Calculated properties

r2SCAN meta-GGA gives Ag2HfTi2S6 (P-31m) an atomic volume of 19.4 Å3/atom.
r2SCAN+U+rVV10 gives Ti2I3Br3 (Pm) an average electron effective mass of 7.50 m0.